{"compound": "NiAs-type chromium antimonide", "space_group": "P63/mmc, No. 194", "system": "(11-20) facet, 5.9 Å thick", "method": "GGA-PBEsol", "D(E) averaged from about 0.2 eV below to about 0.2 eV above E_F [states/eV per atom]": 0.603, "spin polarization near E_F [%]": 42.86, "largest on-site spin moment [μB]": 3.266}
{"compound": "intermetallic NiFe", "space_group": "P4/mmm, No. 123", "system": "(110) facet, 3.4 Å thick", "method": "GGA-PBE", "D(E) averaged from about 0.2 eV below to about 0.2 eV above E_F [states/eV per atom]": 1.312, "spin polarization near E_F [%]": -66.53, "largest on-site spin moment [μB]": 2.932}
{"compound": "HfZrTiN3", "space_group": "Imm2", "method": "r²SCAN", "D(E) averaged from about 0.2 eV below to about 0.2 eV above E_F [states/eV per atom]": 0.386}
{"compound": "Ag (elemental silver)", "system": "(111) facet, 21.5 Å thick", "method": "r²SCAN", "D(E) averaged from about 0.2 eV below to about 0.2 eV above E_F [states/eV per atom]": 0.279}
{"compound": "hcp lanthanum", "method": "WC", "D(E) averaged from about 0.2 eV below to about 0.2 eV above E_F [states/eV per atom]": 1.838, "average Fermi velocity [10⁵ m/s]": 3.569}
{"compound": "C14 Laves phase Fe2Ti", "system": "(10-10) facet, 7.9 Å thick", "method": "DFT-LDA", "D(E) averaged from about 0.2 eV below to about 0.2 eV above E_F [states/eV per atom]": 1.369, "spin polarization near E_F [%]": -17.86, "largest on-site spin moment [μB]": 1.812}
{"compound": "CsCl-type iron monoaluminide", "system": "(110) facet, 6.0 Å thick", "method": "GGA-PBEsol", "D(E) averaged from about 0.2 eV below to about 0.2 eV above E_F [states/eV per atom]": 1.252, "spin polarization near E_F [%]": -68.84, "largest on-site spin moment [μB]": 1.754}
{"compound": "IInPTa", "space_group": "P3m1, No. 156", "system": "freestanding sheet, 2 layers thick", "method": "rev-vdW-DF2", "D(E) averaged from about 0.2 eV below to about 0.2 eV above E_F [states/eV per atom]": 0.571}
{"compound": "TaNbC2 (tantalum niobium carbide)", "space_group": "P-3m1, No. 164", "system": "(10-10) facet, 13.5 Å thick", "method": "r2SCAN+SOC", "remark": "doubtful", "D(E) averaged from about 0.2 eV below to about 0.2 eV above E_F [states/eV per atom]": 0.418}
{"compound": "TiSnTe4 (titanium tin telluride)", "space_group": "Imma, No. 74", "system": "(110) facet, 8.5 Å thick", "method": "AM05", "D(E) averaged from about 0.2 eV below to about 0.2 eV above E_F [states/eV per atom]": 0.390}
{"compound": "Ta2GaC (tantalum gallium carbide)", "system": "(10-10) slab, thickness t ≈ 8 Å (ordered-cell indices), Li substitution at the outermost Ga sites", "method": "GGA-PBE", "D(E) averaged from about 0.2 eV below to about 0.2 eV above E_F [states/eV per atom]": 0.530}
{"compound": "CoB (cobalt monoboride)", "space_group": "Pnma, No. 62", "system": "(010) facet, 6.1 Å thick", "method": "GGA-PBEsol", "remark": "doubtful", "D(E) averaged from about 0.2 eV below to about 0.2 eV above E_F [states/eV per atom]": 0.384}